At the GFN1-xTB (tight binding) level, Sn₃Ge₂ (Imma, No. 74) shows a cell volume per atom of 29 A^3/atom.